Simulation summary

Calculations on SrCaAsBr (space group R3m, #160) with RPA@r²SCAN yield a heat of formation of -1.79 eV per atom.
With LDA, we obtain for Sr₂TeI₂ (space group P3̄m1, #164) a heat of formation of -1.95 eV per atom.
With SOGGA, we obtain for BaRuIn₃ (space group Pm3̄m, #221) a heat of formation of -0.25 eV per atom.
Calculations on Nb₂TaMo₃ (space group P2/m, #10) with MS-PBEl (remark: doubtful: it includes the strain energy of another functional's geometry) yield a heat of formation of -0.09 eV per atom.
With PBEsol, we obtain for SrAl₂SiSn (space group P3m1, #156) a heat of formation of -0.26 eV per atom.
With r2SCAN, we obtain for MgBeO₂ (space group Cm, #8) a heat of formation of -2.82 eV per atom.
With r2SCAN, we obtain for ScZrRuIr (space group F4̄3m, #216) a heat of formation of -0.94 eV per atom.
With HSE06, we obtain for KLi₂Sb (space group Amm2, #38) a heat of formation of -0.60 eV per atom.
With OFR2, we obtain for Co2TaAl3 (space group Cmmm) a heat of formation of -0.26 eV per atom.
Calculations on Ni2PdSn (space group P4/mmm) with HSE06 (remark: doubtful: it includes the strain energy of another functional's geometry) yield a heat of formation of -0.30 eV per atom.
With SevenNet-l3i5 (machine-learned potential), we obtain for AlScZr₂ (space group Pmm2, #25) (remark: doubtful: it relaxed to a cell whose proportions differ from the given one's by over 8%) a heat of formation of -0.22 eV per atom.
With SCAN+rVV10, we obtain for TlGe₂Sb (space group I4̄2d, #122) (remark: doubtful: it includes the strain energy of another functional's geometry) a heat of formation of 0.21 eV per atom.